Calculated properties

Crystal	Space group	System	Method	Remark	Result
MgO	Fm-3m	Ga on Mg's site next to Sc on Mg's site, charge 0, atom: Sc with 6 O at 2.11 to 2.27 Å, part of the defect	r²SCAN ΔSCF	such values missed their lab check, which had only other elements; less sure, as charge may have moved towards the hole	Sc 2p core-level shift with respect to Sc_Mg in the +1 charge state -1.90 eV; final-state contribution to the Sc 2p core-level shift relative to Sc on the Mg site in charge state +1 -1.21 eV
AlN	-	Sc$_{Al}$-Zr$_{Al}$ associate, charge +1, atom: Sc with 5 N at 2.02 to 2.80 Å, part of the defect	HSE06 ΔSCF on r²SCAN geometries	such values missed their lab check, which had only other elements	Sc 2p core-level shift with respect to Sc_Al in the 0 charge state 0.51 eV
monoclinic ZrO$_2$	P2$_1$/c	Cl$_{O}$-Sc$_{Zr}$ associate, charge +2, on the O site with 3 Zr at 2.05 to 2.16 Å, atom: Sc with 6 O at 2.00 to 2.34 Å and 1 Cl at 2.45 Å, part of the defect	r²SCAN ΔSCF	such values missed their lab check, which had only other elements	Sc 2p core-level shift with respect to Sc_Zr in the -1 charge state 0.55 eV; Sc 2p initial-state CLS vs. Sc_Zr (q = -1) 0.60 eV; final-state contribution to the Sc 2p core-level shift relative to Sc on the Zr site in charge state -1 -0.05 eV
wurtzite GaN	P63mc	O on N's site next to Sc on Ga's site, charge +1, atom: Sc with 3 N at 2.04 to 2.06 Å and 1 O at 2.08 Å, part of the defect	r²SCAN ΔSCF	such values missed their lab check, which had only other elements	Sc 2p core-level shift with respect to Sc_Ga in the 0 charge state 0.90 eV; Sc 2p initial-state CLS vs. Sc_Ga (q = 0) 0.91 eV; final-state contribution to the Sc 2p core-level shift relative to Sc on the Ga site in charge state 0 -0.01 eV